C10H9CuN2O8 (space group P-1, triclinic)
functional: HSE06
calculated energy gap: 2.18 eV

NiPd2Pt (space group P4/mmm)
functional: HSE06
calculated energy gap: 0.00 eV

Mn3In2F8 (space group C2/m, monoclinic)
functional: HSE06
calculated energy gap: 3.72 eV

MgCrV(PO4)2F2 (space group P1, triclinic)
functional: HSE06
calculated energy gap: 3.28 eV

RbPaV2O7 (space group P4/mmm, tetragonal)
functional: HSE06
calculated energy gap: 2.13 eV

SrYAlSe4 (space group P21/m, monoclinic)
functional: HSE06
calculated energy gap: 2.04 eV

MgCr2O(PO4)2 (space group Pnma, orthorhombic)
functional: HSE06
calculated energy gap: 3.98 eV

NaZn(CO3)(OH) (space group Pc, monoclinic)
functional: HSE06
calculated energy gap: 5.62 eV

C6H5N3O3 (space group P21/c, monoclinic)
functional: HSE06
calculated energy gap: 3.81 eV

alpha-CsCl (space group Pm-3m)
functional: r²SCAN+rVV10
calculated energy gap: 5.81 eV
observed: band gap = 8.3 eV (CsCl type, mostly low-temperature values)

CaNpO2(SeO3)2 (space group P-1)
functional: HSE06
calculated energy gap: 3.10 eV

BaHoCo4O7 (space group Cmc21)
functional: HSE06
remark: 4f levels left out
calculated energy gap: 2.15 eV